the gas-phase abstraction Rh(C2H4)2(acac) + CH3 → Rh(CH3C(O)CHC(CH2)O)(C2H4)2 + CH4, acac: acetylacetonate
functional: PW6B95-D3(BJ)//ωB97X-D3(BJ)
remark: the same calculation in ωB97M-V missed its lab check on activation energies
ΔH‡ (298 K, doublet path, vs. separated reactants): 28.8 kJ mol⁻¹

gaseous SiH2(CH2CH3)(N(CH3)2)
functional: ωB97X-D3(BJ)
permanent dipole moment: 0.84 D

amorphous InGaZnO4, In atom (bonded to 5 O; to 6 O without the defect; 2.47 Å from the defect) at an O vacancy (charge 0; the missing O was bonded to 3 In and 1 Zn; nearest metals Zn at 1.6 Å, In at 2.0 Å, In at 2.3 Å, In at 2.5 Å and Zn at 3.0 Å)
functional: r2SCAN
remark: such values missed their lab check, which had only other elements; a learned potential made the glass
C_Q (e²qQ/h) of ¹¹⁵In: 189 MHz
EFG asymmetry parameter η: 0.52

Si(001)-(2×1) with all other surface sites capped by H, reaction Ge2H6(g) → GeH3* + GeH3* (dissociative adsorption) at neighbouring atoms of two dimers in one row (bare Si and bare Si), 2.36 nm² cell
functional: r2SCAN+rVV10
remark: this method missed its lab check on barriers; a lower path may exist
activation energy from the adsorbed state: 0.50 eV
transition state energy with respect to the isolated reactants: 0.07 eV
reverse activation barrier E_a(rev): 2.80 eV
effective energy barrier (largest climb from any state to any later state on the path): 0.50 eV

amorphous In2O3, O atom (neighbours In at 2.10 Å (which has 5 O), In at 2.11 Å (6 O), In at 2.13 Å (5 O); 2.68 Å from the defect) at interstitial H (charge -1; as H on metal; nearest metals In at 1.8 Å, In at 2.0 Å, In at 2.5 Å, In at 3.3 Å and In at 3.7 Å)
functional: r2SCAN
remark: such values missed their lab check; a learned potential made the glass; usually not the lowest form at this charge
C_Q(¹⁷O): 4.58 MHz
EFG asymmetry parameter η: 0.39

unmodified HfO2(001) in the monoclinic phase, ordered monolayer of the carboxylic acid C7H6O2 (R-COOH → RCOO* + H*, R = phenyl, H* on a surface anion)
functional: optB88-vdW on rev-vdW-DF2 geometries
remark: not checked against measurements; a small difference, which magnifies errors; at one density or more, includes a rearrangement of the surface
differential reaction energy per molecule from 2.53 to 3.79 molecules/nm² (negative = favorable): -2.6 eV

NiAl (110) surface, bare before adsorption, with 4.3 × 10¹⁴ S atoms/cm² adsorbed, 0.92 nm² cell
functional: r2SCAN+rVV10
average Bader charge, before surface modification, on surface Al atoms that receive 1 added S: 1.51 e
post-modification mean Bader charge of surface Al bound to 1 added S: 1.82 e
mean d(Al–Ni) of intact back bonds, pre-modification, surface Al receiving 1 added S: 2.508 Å
mean bond distance from surface Al carrying 1 added S to its back-bonded Ni neighbors, intact bonds, after modification: 2.495 Å

non-crystalline In–Ga–Zn oxide with [In]:[Ga]:[Zn] = 1:3:2, O atom (bonded to 1 In and 2 Zn; to 1 In and 3 Zn without the defect; 3.30 Å from the defect) at an O vacancy (charge +2; the missing O was bonded to 2 In and 1 Ga; nearest metals Ga at 2.0 Å, Ga at 2.4 Å, In at 2.4 Å, In at 3.0 Å and Ga at 3.0 Å)
functional: r2SCAN
remark: not checked against measurements; a learned potential made the glass; includes a lasting rearrangement of the glass; without the cell's charged background, about 0.2 eV higher per unit of positive charge; with the core hole its sign may differ
initial-state O 1s core-level binding energy shift relative to the O average in the defect-free film: -0.47 eV
defect-induced initial-state shift in the O 1s binding energy of the same atom: -0.25 eV

a free-standing (0001) film of 7 cation layers cut from α (corundum, R-3c) Al2O3, indexed on a 4.8 × 4.8 × 13.0 Å cell, 2×2 cell, bare
functional: r2SCAN+rVV10
remark: not checked against measurements
cation Bader charge averaged over cation layer 1 on both sides (layer 1 = outermost): 2.48 e
cation Bader charge averaged over cation layer 2 on both sides (layer 1 = outermost): 2.52 e
cation Bader charge averaged over cation layer 3 on both sides (layer 1 = outermost): 2.52 e
cation Bader charge averaged over cation layer 4 on both sides (layer 1 = outermost): 2.52 e

freestanding (112)-oriented tetragonal Hf0.5Zr0.5O2 (P42/nmc) thin film with a thickness of 8 cation layers, indexed on a 3.6 × 3.6 × 5.2 Å cell, Hf and Zr in alternate planes, at +3% biaxial strain, bare
functional: r2SCAN on r2SCAN+rVV10 geometries
remark: not checked against measurements
bulk energy change from the unstrained monoclinic (P21/c) phase to the parent crystal at the slab's strain: 149.8 meV per cation

H2O + Ge(OH)(GeH3)(SiH3)2 → GeH4 + Ge(OH)2(SiH3)2 (in water), undissociated molecules at 1 mol/L in pure water, no explicit solvent
functional: PBE0-D3(BJ)/SMD//B3LYP-D4
remark: checked against only a few measurements
Δ_rG(25 °C): 5.2 kJ mol⁻¹

Si-terminated PtSi(011) slab with In substituted at one Si site 1.9 Å below the surface, axes b < a < c
functional: RPBE on rescaled rev-vdW-DF2 geometries
remark: the same calculation in rev-vdW-DF2 missed its lab check on pure metals
In-on-Si defect formation energy E_f (chemical potentials: gas-phase InH3 − 3/2 H2 for In, elemental solid for Si): -0.77 eV
E_seg (vs. equivalent site 5.1 Å deep, negative when this site is preferred): 0.22 eV

wurtzite CoO(0001) with 5.7 bridging OH per nm² (a model of native cobalt oxide), reaction O-H* + hexyne → O-(hexyne·H)* (hexyne = 3-hexyne), 1.40 nm² cell
functional: HSE06-D3(BJ)//r2SCAN+rVV10
remark: not checked against measurements
reaction energy from the separated reactants to the adsorbed products, with the surface annealed: -1.75 eV

amorphous SiO2 film surface with an areal OH density of 4.1/nm², reaction OH* + Si(nBu)(OH)3 → C4H11O3Si* + H2O (Si(nBu)(OH)3 = butyltrihydroxysilane), 1.45 nm² cell, gas at 10 Pa
functional: transition-state theory on HSE06-D3(BJ)//r2SCAN+rVV10
remark: r2SCAN+rVV10 missed its lab check on sticking probabilities; one patch of a glass that a learned potential made; the reference surface relaxed to a lower form; the slab has a lower form; with estimated vibrations
log10(k_−1/s⁻¹) for the reverse step at 250 °C: 4.5
log10 of the probability of reaction per gas-surface collision at 250 °C: -6.8

gaseous VBr3, name: vanadium tribromide
functional: r2SCAN-D4//ωB97X-D3(BJ)
remark: not checked against measurements
ionisation energy (vertical): 8.63 eV
adiabatic ionization potential: 8.51 eV
EA_vert: 2.42 eV
electron affinity (adiabatic): 2.84 eV
vertical photodetachment energy of the anion: 3.24 eV

initially bare Al(111), after adsorbing 10.9 F per nm², removal of one surface atom as AlF(g), 0.83 nm² cell
functional: RPBE//r2SCAN+rVV10
remark: not checked against measurements; a rebuilt layer, which a real surface needn't reach; an upper bound
energy cost of removal at the easiest site found, with any ligands abstracted from the surface: 1.36 eV